First-principles data

An unsupported (101) film with a thickness of 3.09 nm, made of Os2Al3 [I4/mmm, No. 139] (51 atomic planes, both surfaces truncated at the Al plane 0.59 Å above the next Al plane, current in the [010] direction at 300 K) was studied in PBEsol on rescaled r²SCAN geometries (remark: not checked against measurements; functionals differ widely on its moments), where its ballistic conductance divided by width (G_b/W) equals 20.9 G₀/nm, its ballistic conductance normalised to cross-sectional area equals 0.523 ×10¹⁵ S/m², its per-area ballistic conductance ratio (G/A)/(G/A)_bulk equals 0.938 and its conductivity ratio σ/σ_bulk assuming equal, constant relaxation times equals 0.732. Within PBEsol on rescaled r²SCAN geometries, an unsupported (10-10) film with a thickness of 0.83 nm, made of Al3Ir [P63/mmc, No. 194] (conduction along [0001] at 300 K, 7 layers of atoms, each face ending in aluminum) (remark: not checked against measurements) is found to have a G_ball/W (ΔE_F = -0.2 eV) of 2.84 G₀/nm, a G_ball/W (ΔE_F = -0.1 eV) of 2.27 G₀/nm, a G_ball/W (ΔE_F = +0.1 eV) of 1.23 G₀/nm and a G_ball/W (ΔE_F = +0.2 eV) of 2.05 G₀/nm. Within PBEsol + non-self-consistent spin-orbit coupling on rescaled r²SCAN geometries, an unsupported (0001) film with a thickness of 1.28 nm, made of WC [P-6m2, No. 187] (9-atomic-layer slab, W termination on both surfaces, ordered N overlayer adsorbed on the upper one at a coverage of 6.8 atoms/nm², 300 K, current ∥ [11-20]) (remark: not checked against measurements) is found to have a G_ball/W (ΔE_F = -0.2 eV) of 8.10 G₀/nm, a G_ball/W (ΔE_F = -0.1 eV) of 8.05 G₀/nm, a G_ball/W (ΔE_F = +0.1 eV) of 6.85 G₀/nm and a G_ball/W (ΔE_F = +0.2 eV) of 6.03 G₀/nm. A free-standing 0.22 nm thick (0001) film of TaSi2 [P6222] (1 atomic layer, 300 K, current along [10-10]) was studied in r²SCAN (remark: not checked against measurements; the relaxation wasn't fully converged; magnetic here, unlike the bulk, perhaps spuriously; the density wasn't fully converged), where its G_ball/W (ΔE_F = -0.2 eV) equals 4.64 G₀/nm, its G_ball/W (ΔE_F = -0.1 eV) equals 4.61 G₀/nm, its G_ball/W (ΔE_F = +0.1 eV) equals 4.67 G₀/nm and its G_ball/W (ΔE_F = +0.2 eV) equals 4.35 G₀/nm. An unsupported (0001) film with a thickness of 0.46 nm, made of Ti [P63/mmc, No. 194] (2-atomic-layer film with current flowing along [11-20] at 300 K) was studied in r²SCAN (remark: not checked against measurements; magnetic here, unlike the bulk, perhaps spuriously), where its ballistic conductance divided by width (G_b/W) equals 2.52 G₀/nm, its ballistic conductance normalised to cross-sectional area equals 0.421 ×10¹⁵ S/m², its per-area ballistic conductance ratio (G/A)/(G/A)_bulk equals 0.689, its conductivity ratio σ/σ_bulk assuming equal, constant relaxation times equals 0.651 and its max(G_up, G_down)/G_total in the ballistic limit equals 50 %. An unsupported (111) film with a thickness of 1.82 nm, made of OsAl [Pm-3m, No. 221] (conduction along [1-21] at 300 K, 21 layers of atoms, each face ending in aluminum) was studied in RPBE on rescaled r²SCAN geometries (remark: not checked against measurements), where its ballistic conductance divided by width (G_b/W) equals 18.5 G₀/nm, its ballistic conductance normalised to cross-sectional area equals 0.779 ×10¹⁵ S/m², its per-area ballistic conductance ratio (G/A)/(G/A)_bulk equals 0.581 and its conductivity ratio σ/σ_bulk assuming equal, constant relaxation times equals 0.316. An unsupported (110) film with a thickness of 0.42 nm, made of Al3Zr [I4/mmm, No. 139] (D0_23, 3-layer slab, both surfaces Al-terminated, T = 300 K, transport along [1-1-1]) was studied in r²SCAN (remark: not checked against measurements; partly reconstructed from the ideal cut), where its G_ball/W (ΔE_F = -0.2 eV) equals 2.45 G₀/nm, its G_ball/W (ΔE_F = -0.1 eV) equals 2.21 G₀/nm, its G_ball/W (ΔE_F = +0.1 eV) equals 1.67 G₀/nm and its G_ball/W (ΔE_F = +0.2 eV) equals 1.76 G₀/nm. Within PBEsol + non-self-consistent spin-orbit coupling on rescaled r²SCAN geometries, an unsupported (111) film with a thickness of 3.12 nm, made of AuAl2 [Fm-3m, No. 225] (27 atomic layers thick, terminated on each side by Al 0.87 Å above the next Au plane before relaxation, current in the [10-1] direction at 300 K) (remark: not checked against measurements) is found to have a G_ball/W (ΔE_F = -0.2 eV) of 22.0 G₀/nm, a G_ball/W (ΔE_F = -0.1 eV) of 20.9 G₀/nm, a G_ball/W (ΔE_F = +0.1 eV) of 21.9 G₀/nm and a G_ball/W (ΔE_F = +0.2 eV) of 19.3 G₀/nm. Within PBEsol on rescaled r²SCAN geometries, an unsupported (100) film with a thickness of 1.68 nm, made of PtSi [Pnma, No. 62] (24 atomic layers thick, terminated on each side by Si 0.96 Å above the next Pt plane before relaxation, current in the [010] direction at 300 K) (remark: not checked against measurements) is found to have a G_ball/W (ΔE_F = -0.2 eV) of 9.32 G₀/nm, a G_ball/W (ΔE_F = -0.1 eV) of 8.51 G₀/nm, a G_ball/W (ΔE_F = +0.1 eV) of 7.18 G₀/nm and a G_ball/W (ΔE_F = +0.2 eV) of 7.26 G₀/nm. An unsupported (110) film with a thickness of 0.48 nm, made of HfN [Fm-3m, No. 225] (3-atomic-layer film with current flowing along [1-10] at 300 K) was studied in PBEsol on rescaled r²SCAN geometries (remark: not checked against measurements), where its ballistic conductance divided by width (G_b/W) equals 7.05 G₀/nm, its ballistic conductance normalised to cross-sectional area equals 1.15 ×10¹⁵ S/m², its per-area ballistic conductance ratio (G/A)/(G/A)_bulk equals 0.982, its conductivity ratio σ/σ_bulk assuming equal, constant relaxation times equals 0.547 and its majority-spin fraction of the ballistic conductance equals 62 %. Within r²SCAN, an unsupported (0001) film with a thickness of 3.02 nm, made of MoP [P-6m2, No. 187] (19-atomic-layer slab, Mo termination on both surfaces, ordered H overlayer adsorbed on the upper one at a coverage of 5.5 atoms/nm², 300 K, current ∥ [11-20]) (remark: not checked against measurements) is found to have a G_ball/W (ΔE_F = -0.2 eV) of 20.1 G₀/nm, a G_ball/W (ΔE_F = -0.1 eV) of 20.4 G₀/nm, a G_ball/W (ΔE_F = +0.1 eV) of 19.3 G₀/nm and a G_ball/W (ΔE_F = +0.2 eV) of 18.7 G₀/nm. An unsupported (110) film with a thickness of 1.12 nm, made of W [Im-3m, No. 229] (5 atomic planes, ordered array of 7 O adatoms per nm² on the upper surface, at 300 K, current flow in the [1-1-1] direction) was studied in PBEsol on rescaled r²SCAN geometries (remark: not checked against measurements), where its ballistic conductance divided by width (G_b/W) equals 12.5 G₀/nm, its ballistic conductance normalised to cross-sectional area equals 0.868 ×10¹⁵ S/m², its per-area ballistic conductance ratio (G/A)/(G/A)_bulk equals 0.911, its conductivity ratio σ/σ_bulk assuming equal, constant relaxation times equals 0.602 and its fraction of the adsorbate-free film's ballistic conductance along the same lattice direction equals 0.708. An unsupported (110) film with a thickness of 1.46 nm, made of PtAl2 [Fm-3m, No. 225] (7-atomic-layer film with current flowing along [1-10] at 300 K) was studied in PBEsol + non-self-consistent spin-orbit coupling on rescaled r²SCAN geometries (remark: not checked against measurements), where its G_ball/W (ΔE_F = -0.2 eV) equals 10.8 G₀/nm, its G_ball/W (ΔE_F = -0.1 eV) equals 11.5 G₀/nm, its G_ball/W (ΔE_F = +0.1 eV) equals 11.4 G₀/nm and its G_ball/W (ΔE_F = +0.2 eV) equals 11.8 G₀/nm. A free-standing 1.17 nm thick (110) film of Nb [Im-3m] (5 atomic layers, with 6.4 O atoms/nm² adsorbed in an ordered layer on the top face, 300 K, current along [001]) was studied in RPBE on rescaled r²SCAN geometries (remark: not checked against measurements), where its ballistic conductance divided by width (G_b/W) equals 19.6 G₀/nm, its ballistic conductance normalised to cross-sectional area equals 1.29 ×10¹⁵ S/m², its per-area ballistic conductance ratio (G/A)/(G/A)_bulk equals 0.680, its conductivity ratio σ/σ_bulk assuming equal, constant relaxation times equals 0.525 and its fraction of the adsorbate-free film's ballistic conductance along the same lattice direction equals 0.792. An unsupported (111) film with a thickness of 3.02 nm, made of ScAl [Pm-3m, No. 221] (conduction along [10-1] at 300 K, 31 layers of atoms, each face ending in aluminum) was studied in PBEsol on rescaled r²SCAN geometries (remark: not checked against measurements), where its G_ball/W (ΔE_F = -0.2 eV) equals 10.8 G₀/nm, its G_ball/W (ΔE_F = -0.1 eV) equals 10.0 G₀/nm, its G_ball/W (ΔE_F = +0.1 eV) equals 10.7 G₀/nm and its G_ball/W (ΔE_F = +0.2 eV) equals 11.2 G₀/nm. An unsupported (001) film with a thickness of 1.07 nm, made of TiSi2 [Fddd, No. 70] (lattice parameters ordered a < b < c, thickness 5 atomic layers, top face covered with an ordered layer of adsorbed chlorine at 5.1 atoms/nm², [100] transport at 300 K) was studied in r²SCAN (remark: not checked against measurements), where its G_ball/W (ΔE_F = -0.2 eV) equals 6.80 G₀/nm, its G_ball/W (ΔE_F = -0.1 eV) equals 5.89 G₀/nm, its G_ball/W (ΔE_F = +0.1 eV) equals 5.54 G₀/nm and its G_ball/W (ΔE_F = +0.2 eV) equals 6.50 G₀/nm. Within PBEsol on rescaled r²SCAN geometries, an unsupported (111) film with a thickness of 0.71 nm, made of Au [Fm-3m, No. 225] (3 atomic planes, ordered array of 6.8 F adatoms per nm² on the upper surface, at 300 K, current flow in the [10-1] direction) (remark: not checked against measurements) is found to have a G_ball/W (ΔE_F = -0.2 eV) of 5.28 G₀/nm, a G_ball/W (ΔE_F = -0.1 eV) of 5.50 G₀/nm, a G_ball/W (ΔE_F = +0.1 eV) of 5.71 G₀/nm and a G_ball/W (ΔE_F = +0.2 eV) of 5.80 G₀/nm. Within PBEsol + non-self-consistent spin-orbit coupling on rescaled r²SCAN geometries, a free-standing 3.11 nm thick (111) film of Ir [Fm-3m] (14 atomic layers, with 7.8 F atoms/nm² adsorbed in an ordered layer on the top face, 300 K, current along [10-1]) (remark: not checked against measurements) is found to have a G_ball/W (ΔE_F = -0.2 eV) of 54.0 G₀/nm, a G_ball/W (ΔE_F = -0.1 eV) of 54.7 G₀/nm, a G_ball/W (ΔE_F = +0.1 eV) of 54.4 G₀/nm and a G_ball/W (ΔE_F = +0.2 eV) of 53.2 G₀/nm. Within r²SCAN, an unsupported (111) film with a thickness of 1.18 nm, made of Mo [Im-3m, No. 229] (13 atomic planes, ordered array of 5.8 N adatoms per nm² on the upper surface, at 300 K, current flow in the [1-21] direction) (remark: not checked against measurements) is found to have a ballistic conductance divided by width (G_b/W) of 6.64 G₀/nm, a ballistic conductance normalised to cross-sectional area of 0.435 ×10¹⁵ S/m², a per-area ballistic conductance ratio (G/A)/(G/A)_bulk of 0.365, a conductivity ratio σ/σ_bulk assuming equal, constant relaxation times of 0.115 and a fraction of the adsorbate-free film's ballistic conductance along the same lattice direction of 0.920. A free-standing 1.12 nm thick (101) film of Mo2N [I41/amd] (18 atomic layers, both faces Mo-terminated and cut 0.94 Å above the next Mo/N layer, 300 K, current along [1-1-1]) was studied in PBEsol + non-self-consistent spin-orbit coupling on rescaled r²SCAN geometries (remark: not checked against measurements), where its G_ball/W (ΔE_F = -0.2 eV) equals 5.16 G₀/nm, its G_ball/W (ΔE_F = -0.1 eV) equals 4.89 G₀/nm, its G_ball/W (ΔE_F = +0.1 eV) equals 6.12 G₀/nm and its G_ball/W (ΔE_F = +0.2 eV) equals 7.19 G₀/nm. A free-standing 0.2 nm thick (100) film of Nb3Al [Pm-3n] (1 atomic layer, both faces Al/Nb-terminated, 300 K, current along the less conductive in-plane <100> axis) was studied in RPBE on rescaled r²SCAN geometries (remark: not checked against measurements; functionals differ widely on its moments), where its ballistic conductance divided by width (G_b/W) equals 1.93 G₀/nm, its ballistic conductance normalised to cross-sectional area equals 0.761 ×10¹⁵ S/m², its per-area ballistic conductance ratio (G/A)/(G/A)_bulk equals 0.792, its conductivity ratio σ/σ_bulk assuming equal, constant relaxation times equals 1.22 and its majority-spin fraction of the ballistic conductance equals 48 %. An unsupported (110) film with a thickness of 0.62 nm, made of CoSi [P213, No. 198] (N = 12 layers, Si-terminated both sides, cleaved 0.58 Å above the next mixed Co/Si layer, Cl coverage 3.7 atoms/nm² (ordered, top face only), T = 300 K, current ∥ [1-10]) was studied in RPBE on rescaled r²SCAN geometries (remark: not checked against measurements; functionals differ widely on its moments), where its ballistic conductance divided by width (G_b/W) equals 2.55 G₀/nm, its ballistic conductance normalised to cross-sectional area equals 0.313 ×10¹⁵ S/m², its per-area ballistic conductance ratio (G/A)/(G/A)_bulk equals 4.15, its conductivity ratio σ/σ_bulk assuming equal, constant relaxation times equals 4.61, its majority-spin fraction of the ballistic conductance equals 74 % and its fraction of the adsorbate-free film's ballistic conductance along the same lattice direction equals 0.919. Within RPBE on rescaled r²SCAN geometries, a free-standing 0.72 nm thick (0001) film of TaN [P-6m2] (5 atomic layers, both faces Ta-terminated, with 6.7 H atoms/nm² adsorbed in an ordered layer on the top face, 300 K, current along [11-20]) (remark: not checked against measurements; functionals differ widely on its moments) is found to have a G_ball/W (ΔE_F = -0.2 eV) of 6.47 G₀/nm, a G_ball/W (ΔE_F = -0.1 eV) of 5.60 G₀/nm, a G_ball/W (ΔE_F = +0.1 eV) of 3.74 G₀/nm and a G_ball/W (ΔE_F = +0.2 eV) of 3.11 G₀/nm. An unsupported (110) film with a thickness of 1.14 nm, made of WSi2 [I4/mmm, No. 139] (5 atomic planes, ordered array of 5.6 Cl adatoms per nm² on the upper surface, at 300 K, current flow in the [1-10] direction) was studied in PBEsol + non-self-consistent spin-orbit coupling on rescaled r²SCAN geometries (remark: not checked against measurements), where its ballistic conductance divided by width (G_b/W) equals 5.72 G₀/nm, its ballistic conductance normalised to cross-sectional area equals 0.390 ×10¹⁵ S/m², its per-area ballistic conductance ratio (G/A)/(G/A)_bulk equals 2.96, its conductivity ratio σ/σ_bulk assuming equal, constant relaxation times equals 1.37 and its fraction of the adsorbate-free film's ballistic conductance along the same lattice direction equals 0.914. Within r²SCAN, a free-standing 1.32 nm thick (0001) film of NbSi2 [P6222] (6 atomic layers, 300 K, current along [11-20]) (remark: not checked against measurements) is found to have a ballistic conductance divided by width (G_b/W) of 7.74 G₀/nm, a ballistic conductance normalised to cross-sectional area of 0.455 ×10¹⁵ S/m², a per-area ballistic conductance ratio (G/A)/(G/A)_bulk of 1.27 and a conductivity ratio σ/σ_bulk assuming equal, constant relaxation times of 0.928. Within PBEsol + non-self-consistent spin-orbit coupling on rescaled r²SCAN geometries, an unsupported (100) film with a thickness of 0.67 nm, made of NbP [I41md, No. 109] (4 atomic planes, ordered array of 2.6 N adatoms per nm² on the upper surface, at 300 K, current flow in the [001] direction) (remark: not checked against measurements; functionals differ widely on its moments) is found to have a G_ball/W (ΔE_F = -0.2 eV) of 1.11 G₀/nm, a G_ball/W (ΔE_F = -0.1 eV) of 1.56 G₀/nm, a G_ball/W (ΔE_F = +0.1 eV) of 2.20 G₀/nm and a G_ball/W (ΔE_F = +0.2 eV) of 1.99 G₀/nm. Within PBEsol + non-self-consistent spin-orbit coupling on rescaled r²SCAN geometries, an unsupported (111) film with a thickness of 2.97 nm, made of TaC [Fm-3m, No. 225] (conduction along [10-1] at 300 K, 23 layers of atoms, each face ending in tantalum) (remark: not checked against measurements) is found to have a ballistic conductance divided by width (G_b/W) of 22.3 G₀/nm, a ballistic conductance normalised to cross-sectional area of 0.585 ×10¹⁵ S/m², a per-area ballistic conductance ratio (G/A)/(G/A)_bulk of 0.541 and a conductivity ratio σ/σ_bulk assuming equal, constant relaxation times of 0.321. An unsupported (0001) film with a thickness of 0.52 nm, made of Pd2Al3 [P-3m1, No. 164] (5 atomic layers thick, terminated on each side by Al 1.02 Å above the next Pd plane before relaxation, current in the [11-20] direction at 300 K) was studied in PBEsol on rescaled r²SCAN geometries (remark: not checked against measurements), where its G_ball/W (ΔE_F = -0.2 eV) equals 5.70 G₀/nm, its G_ball/W (ΔE_F = -0.1 eV) equals 5.32 G₀/nm, its G_ball/W (ΔE_F = +0.1 eV) equals 3.99 G₀/nm and its G_ball/W (ΔE_F = +0.2 eV) equals 3.55 G₀/nm. Within PBEsol on rescaled r²SCAN geometries, an unsupported (0001) film with a thickness of 1.48 nm, made of VSi2 [P6222, No. 180] (7-atomic-layer film with current flowing along [11-20] at 300 K) (remark: not checked against measurements) is found to have a ballistic conductance divided by width (G_b/W) of 7.10 G₀/nm, a ballistic conductance normalised to cross-sectional area of 0.373 ×10¹⁵ S/m², a per-area ballistic conductance ratio (G/A)/(G/A)_bulk of 0.867, a conductivity ratio σ/σ_bulk assuming equal, constant relaxation times of 0.834 and a majority-spin fraction of the ballistic conductance of 48 %. Within PBEsol on rescaled r²SCAN geometries, an unsupported (110) film with a thickness of 1.78 nm, made of ZrN [Fm-3m, No. 225] (11-atomic-layer film with current flowing along [001] at 300 K) (remark: not checked against measurements) is found to have a G_ball/W (ΔE_F = -0.2 eV) of 18.2 G₀/nm, a G_ball/W (ΔE_F = -0.1 eV) of 18.9 G₀/nm, a G_ball/W (ΔE_F = +0.1 eV) of 20.5 G₀/nm and a G_ball/W (ΔE_F = +0.2 eV) of 20.8 G₀/nm. An unsupported (0001) film with a thickness of 0.5 nm, made of Cu2Al3 [P-3m1, No. 164] (5 atomic layers thick, terminated on each side by Al 0.95 Å above the next Cu plane before relaxation, current in the [11-20] direction at 300 K) was studied in RPBE on rescaled r²SCAN geometries (remark: not checked against measurements), where its G_ball/W (ΔE_F = -0.2 eV) equals 6.97 G₀/nm, its G_ball/W (ΔE_F = -0.1 eV) equals 6.91 G₀/nm, its G_ball/W (ΔE_F = +0.1 eV) equals 5.65 G₀/nm and its G_ball/W (ΔE_F = +0.2 eV) equals 5.37 G₀/nm. Within PBEsol on rescaled r²SCAN geometries, an unsupported (001) film with a thickness of 1.17 nm, made of MoSi2 [I4/mmm, No. 139] (9-atomic-layer slab, both surfaces Si-terminated, unrelaxed spacing of 1.29 Å to the subsurface Mo layer, ordered N adlayer (9.7 atoms/nm²) on the top surface, T = 300 K, transport along [010]) (remark: not checked against measurements) is found to have a G_ball/W (ΔE_F = -0.2 eV) of 3.57 G₀/nm, a G_ball/W (ΔE_F = -0.1 eV) of 4.31 G₀/nm, a G_ball/W (ΔE_F = +0.1 eV) of 6.64 G₀/nm and a G_ball/W (ΔE_F = +0.2 eV) of 7.36 G₀/nm.